DFT results

ZnSiN2 (space group P21/c); DFT-PBE; shortest distance from Zn to another atom: 1.986 Å
MgO2Zn (space group No. 12); DFT-PBEsol; shortest distance from Zn to another atom: 2.127 Å
MgZn2 (space group No. 15); DFT-r2SCAN; shortest distance from Zn to another atom: 2.691 Å